First-principles data

According to r2SCAN meta-GGA, wurtzite Al0.75Sc0.25N with Y on 16.7% of the cation sites ((0001) film at -1% biaxial strain, one quasi-random Al28Sc12Y8N48 cell) (remark: the same calculation in r2SCAN+rVV10 missed its lab check) has an electromechanical coupling factor kt² of 15.7 %.
At the r²SCAN+rVV10 level, the wurtzite polymorph of Al0.83Sc0.17N with 4.17 vacancies per 100 cation sites charge-balanced by 4.17 vacancies per 100 N sites (stress-free, Al38Sc8N46 SQS supercell, one configuration) (remark: this method missed its lab check) shows an electromechanical coupling factor kt² of 16.2 %.
At the GGA-PBEsol level, wurtzite GaN with a Sc cation site fraction of 25% and every dopant column along c fully occupied (Ga36Sc12N48 periodic cell, no epitaxial constraint, relaxed lattice) (remark: not checked against measurements) shows an electromechanical coupling factor kt² of 5.6 %.
At the HSE06 hybrid DFT level, wurtzite AlN with Yb on 8.33% of the cation sites (stress-free, one quasi-random Al44Yb4N48 cell) (remark: the same calculation in r2SCAN+rVV10 missed its lab check) shows an electromechanical coupling factor kt² of 9.5 %.
At the DFT-LDA level, Mg and Si co-doped wurtzite AlN (8.33% and 8.33% of cation sites, respectively) ((0001) layer biaxially strained by 0%, one Al40Mg4Si4N48 quasirandom cell, no configurational averaging) (remark: the same calculation in r2SCAN+rVV10 missed its lab check) shows an electromechanical coupling factor kt² of 8.2 %.
At the r2SCAN meta-GGA level, wurtzite GaN with hafnium substituted on 6.25% of cation sites and a compensating cation-vacancy concentration of 2.08% of cation sites (stress-free, Ga44Hf3N48 SQS supercell, one configuration) (remark: not checked against measurements) shows an electromechanical coupling factor kt² of 2.0 %.
According to DFT-LDA, wurtzite Al0.83Sc0.17N with In on 12.5% of the cation sites (stress-free, one quasi-random Al34Sc8In6N48 cell) (remark: the same calculation in r2SCAN+rVV10 missed its lab check) has an electromechanical coupling factor kt² of 11.6 %.
At the r²SCAN+rVV10 level, wurtzite AlN alloyed with Sc at 16.7% of the cation sites ((0001) layer biaxially strained by +1%, one Al40Sc8N48 quasirandom cell, no configurational averaging) (remark: this method missed its lab check) shows an electromechanical coupling factor kt² of 16.6 %.
At the r2SCAN meta-GGA level, Ca and Ta co-doped wurtzite GaN (4.17% and 2.08% of cation sites, respectively) (stress-free, Ga45Ca2TaN48 SQS supercell, one configuration) (remark: not checked against measurements) shows an electromechanical coupling factor kt² of 1.8 %.
According to DFT-LDA, wurtzite AlN with Ti on 8.33% of the cation sites and C on 8.33% of the anion sites (stress-free, Al44Ti4C4N44 SQS supercell, one configuration) (remark: the same calculation in r2SCAN+rVV10 missed its lab check) has an electromechanical coupling factor kt² of 10.7 %.
According to r2SCAN meta-GGA, wurtzite Al0.67Sc0.33N alloyed with Lu at 4.17% of the cation sites (stress-free, Al30Sc16Lu2N48 SQS supercell, one configuration) (remark: the same calculation in r2SCAN+rVV10 missed its lab check) has an electromechanical coupling factor kt² of 21.2 %.
According to r²SCAN+rVV10, wurtzite AlN with a Sc cation site fraction of 41.7% and every dopant column along c fully occupied (Al28Sc20N48 periodic cell, no epitaxial constraint, relaxed lattice) (remark: this method missed its lab check) has an electromechanical coupling factor kt² of 27.6 %.
At the DFT-LDA level, Ca and Ti co-doped wurtzite AlN (16.7% and 16.7% of cation sites, respectively) ((0001) layer biaxially strained by -3%, one Al32Ca8Ti8N48 quasirandom cell, no configurational averaging) (remark: the same calculation in r2SCAN+rVV10 missed its lab check) shows an electromechanical coupling factor kt² of 3.7 %.
According to r2SCAN meta-GGA, wurtzite AlN alloyed with Y at 16.7% of the cation sites ((0001) layer biaxially strained by +3%, one Al40Y8N48 quasirandom cell, no configurational averaging) (remark: the same calculation in r2SCAN+rVV10 missed its lab check) has an electromechanical coupling factor kt² of 16.5 %.
According to HSE06 hybrid DFT, Sc-substituted wurtzite AlN (33.3% of all cation sites) with substitution limited to every second c-plane cation layer (Al32Sc16N48 periodic cell, no epitaxial constraint, relaxed lattice) (remark: the same calculation in r2SCAN+rVV10 missed its lab check) has an electromechanical coupling factor kt² of 14.1 %.
According to r²SCAN+rVV10, Ca and Zr co-doped wurtzite AlN (8.33% and 8.33% of cation sites, respectively) ((0001) layer biaxially strained by -2%, one Al40Ca4Zr4N48 quasirandom cell, no configurational averaging) (remark: this method missed its lab check) has an electromechanical coupling factor kt² of 4.8 %.
At the r²SCAN+rVV10 level, wurtzite AlN alloyed with Sc at 25% of the cation sites ((0001) layer biaxially strained by 0%, one Al36Sc12N48 quasirandom cell, no configurational averaging) (remark: this method missed its lab check) shows an electromechanical coupling factor kt² of 16.1 %.
At the HSE06 hybrid DFT level, Zn and Mo co-doped wurtzite AlN (12.5% and 4.17% of cation sites, respectively) (stress-free, Al40Zn6Mo2N48 SQS supercell, one configuration) (remark: the same calculation in r2SCAN+rVV10 missed its lab check) shows an electromechanical coupling factor kt² of 6.7 %.
At the GGA-PBEsol level, wurtzite GaN with Sb on 16.7% of the cation sites (stress-free, one quasi-random Ga40Sb8N48 cell) (remark: not checked against measurements; the gap is narrow, which makes responses unsure) shows an electromechanical coupling factor kt² of 0.0 %.
According to DFT-LDA, Li and Ti co-doped wurtzite AlN (4.17% and 8.33% of cation sites, respectively) (stress-free, Al42Ti4Li2N48 SQS supercell, one configuration) (remark: the same calculation in r2SCAN+rVV10 missed its lab check) has an electromechanical coupling factor kt² of 9.9 %.
At the r2SCAN meta-GGA level, wurtzite AlN with Lu on 33.3% of the cation sites ((0001) film at -3% biaxial strain, one quasi-random Al32Lu16N48 cell) (remark: the same calculation in r2SCAN+rVV10 missed its lab check) shows an electromechanical coupling factor kt² of 5.3 %.
According to DFT-LDA, wurtzite Zn0.67Mg0.33O with Ge on 2.08% of the cation sites and compensating vacancies on 2.08% of the cation sites (stress-free, one quasi-random Zn30Mg16GeO48 cell) (remark: not checked against measurements) has an electromechanical coupling factor kt² of 12.5 %.
At the DFT-LDA level, Ca and Hf co-doped wurtzite Al0.67Sc0.33N (2.08% and 2.08% of cation sites, respectively) (stress-free, Al30Sc16HfCaN48 SQS supercell, one configuration) (remark: the same calculation in r2SCAN+rVV10 missed its lab check) shows an electromechanical coupling factor kt² of 28.1 %.
At the GGA-PBEsol level, wurtzite AlN with Y on 33.3% of the cation sites ((0001) film at +2% biaxial strain, one quasi-random Al32Y16N48 cell) (remark: the same calculation in r2SCAN+rVV10 missed its lab check) shows an electromechanical coupling factor kt² of 20.0 %.
At the r2SCAN meta-GGA level, Mg and Ta co-doped wurtzite AlN (25% and 12.5% of cation sites, respectively) ((0001) layer biaxially strained by -2%, one Al30Mg12Ta6N48 quasirandom cell, no configurational averaging) (remark: the same calculation in r2SCAN+rVV10 missed its lab check) shows an electromechanical coupling factor kt² of 6.9 %.
At the r²SCAN+rVV10 level, Zn and Mo co-doped wurtzite GaN (12.5% and 4.17% of cation sites, respectively) (stress-free, Ga40Zn6Mo2N48 SQS supercell, one configuration) (remark: not checked against measurements) shows an electromechanical coupling factor kt² of 1.6 %.
According to r2SCAN meta-GGA, hexagonal wurtzite ZnO with 4.17% oxygen deficiency in the form of uncompensated vacancies (Zn48O46 periodic cell, no epitaxial constraint, relaxed lattice) (remark: not checked against measurements) has an electromechanical coupling factor kt² of 7.3 %.
According to GGA-PBEsol, wurtzite Al0.75Sc0.25N alloyed with La at 8.33% of the cation sites ((0001) layer biaxially strained by +3%, one Al32Sc12La4N48 quasirandom cell, no configurational averaging) (remark: the same calculation in r2SCAN+rVV10 missed its lab check) has an electromechanical coupling factor kt² of 31.3 %.
At the r²SCAN+rVV10 level, wurtzite AlN alloyed with Er at 33.3% of the cation sites (stress-free, Al32Er16N48 SQS supercell, one configuration) (remark: this method missed its lab check) shows an electromechanical coupling factor kt² of 14.2 %.
According to r²SCAN+rVV10, wurtzite AlN alloyed with Lu at 8.33% of the cation sites ((0001) layer biaxially strained by +3%, one Al44Lu4N48 quasirandom cell, no configurational averaging) (remark: this method missed its lab check) has an electromechanical coupling factor kt² of 19.0 %.
At the r2SCAN meta-GGA level, wurtzite GaN with Ca on 8.33% of the cation sites and Zr on 8.33% of the cation sites (stress-free, one quasi-random Ga40Ca4Zr4N48 cell) (remark: not checked against measurements) shows an electromechanical coupling factor kt² of 3.3 %.
At the r²SCAN+rVV10 level, B and Y co-doped wurtzite AlN (4.17% and 4.17% of cation sites, respectively) (stress-free, Al44B2Y2N48 SQS supercell, one configuration) (remark: this method missed its lab check) shows an electromechanical coupling factor kt² of 7.0 %.